First-principles data

Crystal & Case & Theory & Remark & Average bond length for the stretching mode [Å] \\
\hline
α-cristobalite SiO2(101) with 4.9 single silanols per nm² & band of the O-H stretch of weakly hydrogen-bonded OH bonded to Si (one mode per cell) at the reacting site after the step O-SiMe3* + AlMe2(OiPr) → O-AlMe(OiPr)* + SiMe4 (earlier: SiMe3(NMe2) binds at O-H and loses NMe2 as HNMe2), 1.6 nm² cell & rev-vdW-DF2 & the product may have lower forms & 0.984 \\